First-principles data

orthorhombic ZnAlON (space group Pmc2_1); r2SCAN; electron-phonon contribution to the band gap temperature coefficient at 300 K (fixed lattice) -0.43 meV/K; electron-phonon zero-point renormalization of the band gap (fixed lattice) -287 meV; phonon-induced band gap shift at 300 K (fixed lattice, including zero-point motion) -357 meV